Calculated properties

formula, case, theory, remark, Ti 2p3/2 core-level shift with respect to the substrate line [eV]
pristine TiN (100) facet, "surface Ti atom (bonded to 5 N, and to Cl of the adsorbate; 0.1 Å above the adsorbate-free surface's top heavy atom; one of 2 alike) beside the adsorbed product of the step TiCl3* → TiCl2* + Cl* (earlier: TiCl4 dissociates at its bond to Cl), 0.86 nm⁻² coverage", RPBE ΔSCF on r2SCAN+rVV10 geometries, "its lab check passed, but had no case like this; the product may have lower forms", 0.50
bare anatase TiO2(101), "surface Ti atom (bonded to 5 O, and to C of the adsorbate; 0.7 Å below the adsorbate-free surface's top heavy atom; one of 2 alike) beside intact adsorbed MgCp2, coverage 0.86 per nm²", HSE06 ΔSCF on r2SCAN+rVV10 geometries, "its lab check passed, but had no case like this; partly dissociated, with a bond stretched by over 18%; less sure, as electrons probably drifted into a level that the hole pulls down; less sure for a transition metal in a compound", -0.58